Computed values

[DFT-r2SCAN] ZrWMo in Imma, (011) surface: surface energy = 3.14 J/m²